Calculated properties

Calculations on the reaction Si2H6* → 2 SiH3* on Ni-terminated δ-Ni2Si(100) (axes b < a < c) precovered with 2.9 CH2CHCH2 per nm² (supercell area of 1.05 nm²) with optB88-vdW//rev-vdW-DF2 (remark: the same calculation in rev-vdW-DF2 missed its lab check on clean surfaces' barriers; the layer rearranges into a higher form than its reference, and a lower one may exist; only an estimate, as no saddle converged) yield an activation barrier for the back reaction starting from separately adsorbed products of 1.38 eV and an ETS relative to the gas-phase reactant of -0.78 eV.
Calculations on the reaction Ru(C6H6)(chd)* → Ru(cyclo[CCHCHCHCHCH])(chd)* + H* on Ru(0001) precovered with 2.5 CN per nm² (1.59 nm² cell, chd: 1,3-cyclohexadiene) with RPBE//rev-vdW-DF2 (remark: an adsorbate's ring lies on the surface, and has nearly left its metal) yield an activation barrier for the back reaction starting from separately adsorbed products of 2.55 eV.
With r2SCAN+rVV10//rev-vdW-DF2, we obtain for the reaction Si2H6* → 2 SiH3* on Rh(211) precovered with 5.6 Cl per nm² (1.07 nm² cell) (remark: the same calculation in rev-vdW-DF2 missed its lab check on clean surfaces' barriers; an adsorbed state may be short-lived; the path may rise further; only an estimate, as no saddle converged; the slab's lower magnetic state isn't used; the top lies below the separated reactants or products) an activation barrier for the back reaction starting from separately adsorbed products of 4.81 eV.
With r2SCAN+rVV10//rev-vdW-DF2, we obtain for the reaction Si2H6* → SiH3SiH2* + H* on Si-terminated NiSi2(111) precovered with 5.2 CH2CHCH2 per nm² (1.15 nm² cell) (remark: the same calculation in rev-vdW-DF2 missed its lab check on clean surfaces' barriers; the surface itself rearranges; the layer rearranges into a higher form than its reference, and a lower one may exist; the layer has a lower arrangement that the search missed; counts from the reactant's rearranged layer; the search may have missed a lower arrangement of the layer) an activation barrier for the back reaction starting from separately adsorbed products of 1.90 eV.